First-principles data

r2SCAN predicts that Mn4NiRh2Pd (space group P4/mmm) has a volume of 13.9 Å³ per atom.

r2SCAN predicts that Fe5YPS3 (space group Pm) has a volume of 16.0 Å³ per atom.

r2SCAN+U gives TcMoO5 (space group Pnma) a formation energy of -1.77 eV per atom.

r2SCAN+U gives FeLiO3 (space group R3c) a spin polarisation of a current along its best direction of 0.0 %, a largest altermagnetic splitting of 0.00 eV, a mean altermagnetic splitting of 0.000 eV and a lead of the best altermagnetic order over the best other of -28.0 meV per magnetic atom.